Simulation summary

compound & space group & case & theory & remark & result & experimental value \\
\hline
ordered Nb0.25Ta0.75 & P4/mmm & in the unit cell of NbMo3 & PBE & - & density of states N(E) averaged over approximately EF ± 0.2 eV 1.164 states/eV per atom; mean Fermi speed 5.983 10⁵ m/s & - \\
LaYO3 & P3m1 & - & LDA & - & E_f -3.9 eV atom⁻¹ & - \\
AgCuF4 & P21/c & - & PBE+D3(BJ) & doubtful & maximum first-shell F–neighbour separation r_max 1.868 Å & - \\
MnCo7 & Pmm2 & - & PBE & doubtful & mean atomic volume 11 Å³ per atom & - \\
GaP & R-3m & under biaxial strain of -0.5% in the (11-20) plane & PBEsol & - & lowest zone-centre optic mode frequency (negative when imaginary) 67.56 cm^-1 & - \\
W3ZrS4Se4 & P-6m2 & - & PBE+D3(BJ) & - & density of states N(E) averaged over approximately EF ± 0.4 eV 0.233 states/eV per atom & - \\
Mn2Ta2O7 & Fd-3m & spins alternating (001) planes & PBE & - & lattice parameter a 10.34 Å; volumetric mass density 7.006 g/cc; mean nearest-neighbour distance 2.047 Å & - \\
KTl2AsO4 & I-42m & - & LDA & without LO-TO splitting & top zone-centre optical mode 735 cm^-1 & - \\
NbIn7 & Im-3m & - & MACE-MPA-0 (machine-learned potential) & - & E_f 0.2 eV atom⁻¹ & - \\
Cs2PdBr6 & Fm-3m & in the unit cell of Cs2PdI6 & PET-MAD-S 1.6+D3(BJ) (machine-learned potential) & - & lowest zone-centre optic mode frequency (negative when imaginary) 32.35 cm^-1 & - \\
Zr2VN3 & P-3m1 & - & MS2 & doubtful: it includes the strain energy of another functional's geometry & E_f -1.5 eV atom⁻¹ & - \\
InGaO3 & Cm & -1.2% [010] uniaxial strain & HSE03 & - & computed smallest valence-to-conduction band gap at the same k-point 2.592 eV & unstrained InGaO3 (β-Ga2O3 type, C2/m): band gap 3.3 eV (approximate) \\